Simulation summary

compound, space group, system, functional, mean density of states in a window of roughly ±0.4 eV centred on E_F [states/eV per atom]
TcF₂Cl₂, "Cmmm, no. 65", "neutral chlorine monovacancy (V_Cl), 30-atom cell", HISS, 0.348